Calculations on WMoS4 in P-6m2 (uniaxial [11-20] strain of -3%) with BEEF-vdW yield a strain energy per atom of 11.97 meV per atom and a uniaxial tensile stress (negative in compression) of -6.635 GPa.